First-principles data

The (0 0 1) surface plane of F14K5Sc3 (P4/mnc) was studied in r2SCAN meta-GGA (remark: may be polar), where its surface energy equals 1.13 J/m2.
The (1 1 0) surface plane of Mn3Ni5 (Cmmm) was studied in r2SCAN+rVV10, where its surface energy equals 2.62 J/m2.
Within r2SCAN meta-GGA, the (1 0 1) surface plane of Cd2O3Zn (Imm2) is found to have a surface energy of 1.17 J/m2.